Formula, Case, Theory, Remark, Substrate workfunction (WF) before SAM deposition [eV]
bare (110)-oriented RuO2 surface, "ordered monolayer of the phosphonic acid C8H19O3P (R-PO(OH)2 → RPO3H* + H*, R = octyl, H* on a surface anion), surface density 5.1 molecules per nm², 2 in each cell", r2SCAN+rVV10 on rev-vdW-DF2 geometries, not checked against measurements; r2SCAN+rVV10's magnetism here may be an artefact, 5.61
bare (110)-oriented NiAl surface, "ordered monolayer of the thiol C6H5F9S (R-SH → RS* + ½ H2, R = 1H,1H,2H,2H-perfluorohexyl), surface density 2.47 molecules per nm², 2 in each cell", optB88-vdW on rev-vdW-DF2 geometries, not checked against measurements; noisy by about 0.05 eV, 4.87
bare Au(111) surface, "ordered monolayer of the thiol C6H5F9S (R-SH → RS* + ½ H2, R = 1H,1H,2H,2H-perfluorohexyl), surface density 2.75 molecules per nm², 1 in each cell", r2SCAN+rVV10 on rev-vdW-DF2 geometries, not checked against measurements; without the herringbone reconstruction, 5.28
bare Ta(110) surface, "ordered monolayer of the thiol C6HF5S (R-SH → RS* + ½ H2, R = pentafluorophenyl), surface density 3.26 molecules per nm², 2 in each cell", optB88-vdW on rev-vdW-DF2 geometries, not checked against measurements; noisy by about 0.05 eV, 4.99
bare RuAl(110), "ordered monolayer of C6H6O (R-OH → RO* + ½ H2, R = phenyl), 3.19 molecules per nm², 2 per cell", r2SCAN+rVV10 on rev-vdW-DF2 geometries, not checked against measurements; r2SCAN+rVV10's magnetism here may be an artefact, 4.82
bare Al(111), "ordered monolayer of the thiol C18H38S (R-SH → RS* + ½ H2, R = octadecyl), 3.63 molecules per nm², 1 per cell", optB88-vdW on rev-vdW-DF2 geometries, not checked against measurements; noisy by about 0.05 eV, 4.23
bare Cu(110) surface, "ordered monolayer of the phosphonic acid C4H11O3P (R-PO(OH)2 → RPO3H* + ½ H2, R = butyl), surface density 3.19 molecules per nm², 2 in each cell", BEEF-vdW on rev-vdW-DF2 geometries, not checked against measurements, 4.66
bare Ir(111), "ordered monolayer of the thiol C11H22S (R-SH → RS* + ½ H2, R = undec-10-enyl), 4.49 molecules per nm², 2 per cell", r2SCAN+rVV10 on rev-vdW-DF2 geometries, not checked against measurements, 5.64
bare Ti(0001), "ordered monolayer of the thiol C12H26S (R-SH → RS* + ½ H2, R = dodecyl), 3.85 molecules per nm², 2 per cell", BEEF-vdW on rev-vdW-DF2 geometries, not checked against measurements; r2SCAN+rVV10's magnetism here may be an artefact, 4.53
bare Pt(111) surface, "ordered monolayer of the sulfonic acid C6H6O3S (R-SO3H → RSO3* + ½ H2, R = phenyl), surface density 5 molecules per nm², 2 in each cell", r2SCAN+rVV10 on rev-vdW-DF2 geometries, not checked against measurements, 5.83
clean θ-TaN(0001) slab terminated in Ta, "ordered monolayer of the phosphonic acid C8H19O3P (R-PO(OH)2 → RPO3H* + ½ H2, R = octyl), surface density 3.84 molecules per nm², 2 in each cell", r2SCAN+rVV10 on rev-vdW-DF2 geometries, not checked against measurements, 5.24
bare Re(0001) surface, "ordered monolayer of the amine C18H39N (R-NH2 → RNH2*, R = octadecyl), surface density 3.81 molecules per nm², 1 in each cell", optB88-vdW on rev-vdW-DF2 geometries, not checked against measurements; noisy by about 0.05 eV, 5.26
bare Nb(110) surface, "ordered monolayer of the carboxylic acid C11H5F17O2 (R-COOH → RCOO* + ½ H2, R = 1H,1H,2H,2H-perfluorodecyl), surface density 3.72 molecules per nm², 2 in each cell", BEEF-vdW on rev-vdW-DF2 geometries, not checked against measurements, 4.67
bare W(110) surface, "ordered monolayer of C6H6O (R-OH → RO* + ½ H2, R = phenyl), surface density 4.04 molecules per nm², 2 in each cell", BEEF-vdW on rev-vdW-DF2 geometries, not checked against measurements, 5.05
uncovered β-Mo2N (001) surface, "ordered monolayer of the carboxylic acid C9H18O2 (R-COOH → RCOO* + ½ H2, R = octyl), surface density 5.54 molecules per nm², 1 in each cell", BEEF-vdW on rev-vdW-DF2 geometries, not checked against measurements; r2SCAN+rVV10's magnetism here may be an artefact, 4.06
bare Ru(0001) surface, "ordered monolayer of the amine C18H39N (R-NH2 → RNH2*, R = octadecyl), surface density 5.29 molecules per nm², 1 in each cell", optB88-vdW on rev-vdW-DF2 geometries, not checked against measurements; noisy by about 0.05 eV, 5.31